First-principles data

Within evGW0@r²SCAN, GaAl2P2As in Imm2 is found to have a calculated VBM–CBM gap of 2.28 eV.
Hf3PtSe8 in P-3m1 was studied in HSEsol+SOC, where its calculated VBM–CBM gap equals 0.66 eV.
Within HSE12s, Cd3FeCu2O6 in C2/m (remark: doubtful) is found to have a calculated VBM–CBM gap of 0.32 eV.
InGa3As4 in Pm was studied in N12-SX, where its calculated VBM–CBM gap equals 0.88 eV. Measurements on In0.25Ga0.75As (alloy, F-43m) find a band gap of 1.18 eV (film, strained on GaAs, optical measurement).
Within vdW-DF-cx, Sn6SSeTe4 in P3m1 (in the unit cell of Ge6SSeTe4) is found to have a calculated VBM–CBM gap of 0.00 eV.
Within r2SCAN meta-GGA, NbSTe in P3m1 is found to have a calculated VBM–CBM gap of 0.00 eV.
Within HSE06 hybrid DFT, InGa2B2Sb5 in R3m (at 1.5 GPa) is found to have a calculated VBM–CBM gap of 0.00 eV.
Within DFT (PBEsol), Pd5Pb in R32 is found to have a calculated VBM–CBM gap of 0.00 eV.